{"compound": "LaGa2P3", "space_group": "Amm2", "method": "r2SCAN+rVV10", "calculated band gap [eV]": 0.37}
{"compound": "CaMn2F6", "space_group": "#60", "method": "r2SCAN+U", "calculated band gap [eV]": 4.13}
{"compound": "Zr2NiGe2", "space_group": "#12", "method": "DFT (r2SCAN)", "calculated band gap [eV]": 0.00}
{"compound": "Zr2O3(CO3)", "space_group": "P-1", "method": "r2SCAN+rVV10", "calculated band gap [eV]": 4.45}
{"compound": "Ca3SnO5", "space_group": "#36", "system": "no spin", "method": "DFT (r2SCAN)", "calculated band gap [eV]": 3.24}
{"compound": "ScIr5PtSnB", "space_group": "#44", "method": "DFT (r2SCAN)", "calculated band gap [eV]": 0.00}
{"compound": "CuInSe2", "space_group": "#156", "method": "r2SCAN+rVV10", "calculated band gap [eV]": 0.00, "experimental value": "CuInSe2 (chalcopyrite, I-42d): band gap = 1.0 eV (298 K)"}
{"compound": "NaLuGe", "space_group": "Pnma", "method": "hybrid DFT (HSE06)", "calculated band gap [eV]": 1.19}
{"compound": "ZnIn2P2Te", "space_group": "#164", "method": "hybrid DFT (HSE06)", "calculated band gap [eV]": 0.71}
{"compound": "La2GdO4", "space_group": "#164", "method": "hybrid DFT (HSE06)", "calculated band gap [eV]": 1.28}
{"compound": "SiS2", "space_group": "#166", "method": "hybrid DFT (HSE06)", "calculated band gap [eV]": 1.94}
{"compound": "ErZrSbO5", "space_group": "C2/m", "method": "r2SCAN+rVV10", "remark": "4f levels left out", "calculated band gap [eV]": 2.81}